Simulation summary

With PBEsol, we obtain for monoclinic Cl2 Cu1 F1 V1 [C2/m, #12] (P = 6 GPa) (remark: doubtful: it relaxed to a cell whose proportions differ from the given one's by over 8%) a volume of 15.4 Å³/atom. Calculations on trigonal N2 Nb1 Ta1 [P3m1, #156] (P = 10 GPa) with PET-OMat-S (machine-learned potential) yield a volume of 12.8 Å³/atom.